Calculated properties

intermediate of the gas-phase ligand exchange PtF6 + SiH3N(CH3)2 → Pt(N(CH3)2)F5 + SiH3F, triplet, whose only reacting bonds are the old Pt-F and the new Si-F | PBE0-D3(BJ)//ωB97X-D3(BJ) (remark: not checked against measurements; strong spin-orbit coupling is left out) | H<sub>rel</sub> (298 K, separated reactants as zero): -249.0 kJ mol⁻¹
intermediate of the gas-phase ligand exchange Rh(Me-amd)(CO)2 + SiH3N(CH3)2 → Rh(N(CH3)2)(CO)2 + SiH3N(C(CH3)(NCH3))(CH3), singlet, with both the old and the new bonds; Me-amd: N,N'-dimethylacetamidinate | r2SCAN-D4//ωB97X-D3(BJ) (remark: not checked against measurements) | H<sub>rel</sub> (298 K, separated reactants as zero): -10.3 kJ mol⁻¹
product complex of the gas-phase protolysis Ru(EtCp)(dmpd) + HI → Ru(dmpd)I + EtCpH, singlet; EtCpH: 1-ethylcyclopentadiene, dmpd: 2,4-dimethylpentadienyl | PW6B95-D3(BJ)//ωB97X-D3(BJ) (remark: not checked against measurements) | H<sub>rel</sub> (298 K, separated reactants as zero): -20.3 kJ mol⁻¹
product complex of the gas-phase protolysis RhCp(CO)2 + CH3CH2OH → Rh(CH3CH2O)(CO)2 + CpH, singlet spin state | ωB97M-V//ωB97X-D3(BJ) (remark: not checked against measurements) | H<sub>rel</sub> (298 K, separated reactants as zero): 73.8 kJ mol⁻¹